Computed values

HSE06 run on 3C-SiC (F-43m), N on C's site next to a vacancy of Si, 3C polytype, charge -1, spin 1, about C3v symmetry, nucleus: Si with 4 C at 1.87 to 1.89 Å, 4.64 Å from the atom with the most spin, mean of 3 alike (remark: the isotropic part lacks core polarization) finished: A_iso(²⁹Si) = -1.38 MHz, ²⁹Si dipolar hyperfine coupling T (A∥ = a_iso + 2T) = -0.34 MHz
r²SCAN on HSE06 geometries run on diamond cubic Si (Fd-3m), pair made of substitutional gold and substitutional tellurium, charge +1, spin 1, about C3v symmetry, nucleus: Si with 4 Si at 2.32 to 2.36 Å, 3.69 Å from the atom with the most spin, mean of 3 alike (remark: the ground state is unsure; the isotropic part lacks core polarization) finished: A_iso(²⁹Si) = 1.99 MHz, ²⁹Si dipolar hyperfine coupling T (A∥ = a_iso + 2T) = -0.52 MHz